Co2NiPd2Al5 (space group P-1) / PBEsol / density of states within about 0.4 eV of the Fermi level: 0.552 states/eV per atom
MoW3S8 (space group #44), -1.5% uniaxial strain along [100], other dimensions held / PET-OMat-S+D3(BJ) (machine-learned potential) / energy relative to the unstrained cell: 2.897 meV/atom / uniaxial stress, positive in tension: -3.583 GPa
VTi4S6Se4 (space group #156) / PBEsol+DMFT / largest lasting moment of a d shell in the paramagnet: 0.950 μB / largest instantaneous moment of a d shell: 2.011 μB / mass enhancement of the quasiparticles: 1.815
WS3 (space group #60), at 1 GPa / TM / electron effective mass: 0.37 electron masses
Hf4ZrN4 (space group #87) / HSE06 / volume: 12.9 Å³ per atom
HgSn2Zn3O6 (space group #99) / r²SCAN+rVV10 / density of states within about 0.4 eV of the Fermi level: 0.180 states/eV per atom
CoNiAgSb4 (space group C2/m), +1% biaxial strain in the (010) plane, other dimensions held / r2SCAN / density of states within about 0.4 eV of the Fermi level: 0.525 states/eV per atom
In4HgTe3 (space group #47) / HSE06 (remark: doubtful: it includes the strain energy of another functional's geometry) / energy relative to the P2/c order: 17.62 meV/atom